At the DFT-r2SCAN level, triclinic zinc aluminum chromium nitride Zn3AlCrN4 (space group P1) shows a ρ_calc of 5.27 g/cm3, a ΔE vs. competing phases of 63 meV/atom, a cohesive energy of the solid of 3.93 eV/atom and a N(EF) of 0.10 per eV per atom.
At the DFT-r2SCAN level, tetragonal Mn-Co-Al compound Mn2CoAl (space group P42/mnm) shows a maximum spin polarization of the current over all directions of 51 %, a max. AM spin splitting of 0.57 eV, an avg. altermagnetic splitting ΔE_avg of 0.068 eV and an energy of the lowest non-altermagnetic order relative to the lowest altermagnetic order of 55.2 meV per magnetic atom.
At the r2SCAN+U level, the (201) surface of monoclinic copper nickel chloride Cu2NiCl6 (space group C2/m) shows an E_surf of 0.04 J/m².
At the a study of an altermagnet's splitting in HSE06 (with r2SCAN+U's k-mesh correction) level, orthorhombic CrVO4 (space group Cmcm) (remark: from a coarse k-mesh) shows an average altermagnetic spin splitting (HSE06) of 0.025 eV.
At the DFT-r2SCAN level, hexagonal Mn-Bi compound Mn3Bi (space group P63/mmc) shows a highest magnetic moment on any atom of 3.94 Bohr magnetons, a μ0M of 0.00 T, an abs(P(EF)) of 0.00 % and a ferromagnetic stabilization energy relative to the lowest competing magnetic order of -27.2 meV per magnetic atom.
According to DFT-r2SCAN, orthorhombic indium oxide In2O (space group Pbcm) has a V/N of 22.3 A^3/atom.
According to DFT-r2SCAN, trigonal Hf-Mn-Ni compound Hf3Mn4Ni9 (space group P-3m1) has a bulk modulus B of 131 GPa.
According to r2SCAN+U, triclinic nickel iron oxide Ni7Fe22O40 (space group P-1) has a highest magnetic moment on any atom of 4.00 Bohr magnetons, a μ0M of 0.54 T and a ferromagnetic stabilization energy relative to the lowest competing magnetic order of -189 meV per magnetic atom.
At the DFT-r2SCAN level, orthorhombic zinc chromium nitride ZnCr5N4 (space group Cmcm) shows a rigidity modulus of 135 GPa and a Young's modulus of 328 GPa.
At the the RPA on the volume (on r2SCAN's orbitals) level, tetragonal Fr6Te2S (space group I4/mmm) shows an equilibrium volume V0 within the random phase approximation (RPA) of 55.49 A^3/atom.
According to r2SCAN+U, Zn3NiFe8O16 (space group C2) has a highest magnetic moment on any atom of 4.01 Bohr magnetons, a μ0M of 0.00 T and a ferromagnetic stabilization energy relative to the lowest competing magnetic order of -23 meV per magnetic atom.
At the DFT-r2SCAN level, tetragonal manganese cobalt hydride MnCo3H (space group I4mm) shows a ρ_calc of 8.04 g/cm3, a ΔE vs. competing phases of 152 meV/atom, a cohesive energy of the solid of 3.89 eV/atom and a N(EF) of 0.65 per eV per atom.